{"formula": "β-Al9Mn3Si", "xc": "r²SCAN", "mean force-constant self-term for Mn [N/m]": 202, "mean force-constant self-term for Al [N/m]": 116, "mean force-constant self-term for Si [N/m]": 174}
{"formula": "rhombohedral ZnYPO", "sg": "R-3m", "xc": "r²SCAN", "mean force-constant self-term for Y [N/m]": 181, "mean force-constant self-term for Zn [N/m]": 103, "mean force-constant self-term for P [N/m]": 162, "mean force-constant self-term for O [N/m]": 149}
{"formula": "ScAuGe", "sg": "F-43m", "xc": "r²SCAN", "mean force-constant self-term for Sc [N/m]": 140, "mean force-constant self-term for Au [N/m]": 143, "mean force-constant self-term for Ge [N/m]": 115}
{"formula": "monoclinic SnGe2O6", "sg": "C2/c", "xc": "r²SCAN", "mean force-constant self-term for Sn [N/m]": 419, "mean force-constant self-term for Ge [N/m]": 595, "mean force-constant self-term for O [N/m]": 291}
{"formula": "triclinic AuPS4", "sg": "P-1", "xc": "r2SCAN+rVV10", "mean force-constant self-term for Au [N/m]": 266, "mean force-constant self-term for P [N/m]": 381, "mean force-constant self-term for S [N/m]": 169}
{"formula": "trigonal neodymium dioxymonocyanamide", "sg": "P-3m1", "xc": "r²SCAN", "mean force-constant self-term for Nd [N/m]": 228, "mean force-constant self-term for C [N/m]": 855, "mean force-constant self-term for O [N/m]": 170, "mean force-constant self-term for N [N/m]": 479}
{"formula": "sarcopside-type cobalt phosphate", "sg": "P2_1/c", "xc": "r2SCAN+U", "mean force-constant self-term for Co [N/m]": 168, "mean force-constant self-term for P [N/m]": 977, "mean force-constant self-term for O [N/m]": 333}
{"formula": "rhombohedral VCr2AlO6", "sg": "R3", "xc": "r2SCAN+U", "mean force-constant self-term for Al [N/m]": 288, "mean force-constant self-term for Cr [N/m]": 367, "mean force-constant self-term for V [N/m]": 316, "mean force-constant self-term for O [N/m]": 251}